First-principles data

Task: estimate the r²SCAN result for tetragonal BiNi2Ho5 [I4/mcm] (remark: metallic, and in good metals electrons carry most of the heat).
Answer: ratio of bulk to shear moduli (K/G) 2.87, longitudinal speed of sound 3.11 km/s, shear-wave speed c_s 1.51 km/s, average elastic wave velocity v_m 1.70 km/s, θ_D 175 K and minimum lattice thermal conductivity 0.41 W m-1 K-1

Q: What does r²SCAN give for AlPaGeO6 [P-31c]?
A: The cell volume per atom is 11.0 Å3/atom.

Q: What does r²SCAN give for tetragonal Ir2MgSrSi [P4/nmm]?
A: The L* (CIELAB colour) is 78, the CIELAB a* is -2, the CIE 1976 b* coordinate is 4 and the CIELAB chroma is 5.

Q: What does r²SCAN give for MgPd8 [I4/mmm]?
A: The C_abs/V of a small sphere in water (400–700 nm) is 17 μm²/μm³ and the C_abs/V of a small sphere in water (700–1350 nm) is 3.5 μm²/μm³.

Task: estimate the r²SCAN result for rhombohedral K2ThB2O6 [R-3m].
Answer: conduction-band effective mass 0.55 m_0

Task: estimate the r²SCAN+rVV10 result for CsAuNpS3 [Cmcm].
Answer: m(Au) -0.04 μB and m(Np) 3.00 μB

Q: What does r²SCAN+rVV10 give for LiTl3Zr2Se6 [C2/m]?
A: The occupation n_6s per Tl atom is 1.8, the centre of gravity of the occupied Tl 6s states with respect to the top of the valence band is -5.34 eV, the occupation n_6p per Tl atom is 1.0, the occupation n_4d per Zr atom is 2.6, the occupation n_4p per Se atom is 4.6 and the centre of gravity of the occupied Se 4p states with respect to the top of the valence band is -3.05 eV.

Task: estimate the r²SCAN result for Ta2Fe [I4/mmm].
Answer: density of states at the Fermi level with spin-orbit coupling 0.40 per eV per atom and SOC-corrected cohesive energy 6.60 eV atom⁻¹

Task: estimate the r²SCAN+rVV10 result for KNaHfBr6 [P-31c].
Answer: Bader volume averaged over K sites 22.0 Å^3, Bader volume averaged over Na sites 9.4 Å^3, Bader volume averaged over Hf sites 12.5 Å^3 and Bader volume averaged over Br sites 41.9 Å^3

Task: estimate the r²SCAN+U result for cubic CrLi4F7 [F-43m].
Answer: density of states effective mass for electrons 2.9 m_0, CB effective density of states at 300 K 1.3e+20 cm⁻³, spacing of the two lowest conduction bands in the spin channel of the CBM 0.30 eV, spin splitting between the conduction band edges 1.21 eV, effective mass of holes 17 m_0 and hole density-of-states effective mass 24 m_0

Q: What does HSE give for tetragonal C8H24N2O4S [P42/nmc]?
A: The theoretical band gap is 5.86 eV.

Q: What does r²SCAN give for trigonal RuRbAsO6 [P312]?
A: The average Bader charge of Rb is 0.92 e, the average Bader charge of Ru is 2.18 e, the average Bader charge of As is 2.75 e and the average Bader charge of O is -0.98 e.

Q: What does r²SCAN give for tetragonal Al3CuLa [I-4m2]?
A: The maximum ρλ over the transport axes is 23.4 ×10⁻¹⁶ Ω m².

Q: What does r²SCAN+rVV10 give for triclinic Ru2La10Br15 [P-1]?
A: The cell volume per atom is 34.5 Å3/atom.

Q: What does r²SCAN give for tetragonal Ga4Au3Sr2Ge [P-4m2]?
A: The reflectivity at 450 nm is 53 %, the reflectivity at 550 nm is 60 %, the reflectivity at 633 nm is 66 % and the reflectivity at 650 nm is 66 %.

Q: What does r²SCAN+rVV10 give for monoclinic AuRbBr4 [P21/c]?
A: The principal component of the electric field gradient at the rubidium site is -1.89 ×10²¹ V/m², the asymmetry parameter of the electric field gradient at Rb is 0.75, the magnitude of e²qQ/h at the Rb site is 6.09 MHz and the highest Rb NQR frequency is 3.32 MHz.

Q: What does r²SCAN give for monoclinic Pt2PdLa4 [C2/m]?
A: The density of electronic states at ε_F is 0.62 per eV per atom.

Q: What does r²SCAN give for triclinic ZnAg2RbF8 [P-1]?
A: The net magnetization is 0.08 μB per atom.

Task: estimate the r²SCAN result for orthorhombic Ga5Ag3 [Pmm2].
Answer: ħω_p 7.76 eV, v_F,rms 10.9 ×10⁵ m/s, resistivity–mean free path product (ρλ) 9.57 ×10⁻¹⁶ Ω m², smallest principal plasma frequency 6.68 eV, largest principal value of ω_p 8.39 eV and product of bulk resistivity and mean free path (ρ_0λ) along the optimal axis 8.48 ×10⁻¹⁶ Ω m²

Task: estimate the r²SCAN result for the Mössbauer signal from 237Np nuclei in orthorhombic NpSr2KO5 [Immm].
Answer: Np Mössbauer shift δ (w.r.t. NpAl2) -39 mm/s

Q: What does HSE give for cubic CuF3 [Im-3]?
A: The theoretical minimum direct energy gap is 3.78 eV.

Q: What does r²SCAN+U give for monoclinic BaMnS2O8 [C2/m]?
A: The conduction-band effective mass is 0.61 m_0.

Q: What does r²SCAN give for trigonal ZrSc3C2S2 [P3m1]?
A: The cell volume per atom is 15.4 Å3/atom.

Task: estimate the r²SCAN result for Fe2Al9 [P21/c].
Answer: occupation n_3d per Fe atom 7.2, occupied Fe 3d band centre relative to E_F -1.68 eV, occupation n_3p per Al atom 2.1 and occupied Al 3p band centre relative to E_F -3.98 eV